fluorinated monoclinic HfO2(001), with 7.6 bridging F per nm², surface F atom (bonded to Hf; 0.9 Å above the adsorbate-free surface's top heavy atom) beside reacted F2 (split into 2 × F (on Hf)), coverage 0.95 per nm²; PBEsol ΔSCF on r2SCAN+rVV10 geometries (remark: its lab check passed, but had no case like this; one of several forms of this termination; the surface is metastable, as it has a lower form; other products may be lower); BE(F 1s) relative to E_vac of the surface prior to adsorption (single-line experimental calibration): 690.37 eV